Crystal  Symmetry  Method  Net moment [μB per atom]
Li2CuPdCl6  P1  DFT (r2SCAN)  0.00
Ag2 Ba3 Sr4  C2/m  DFT (r2SCAN)  0.00
Mn4 P2 Sc1  P4₂/mnm  DFT (r2SCAN)  0.00
TaCrSi2  Pbam  DFT (r2SCAN)  0.00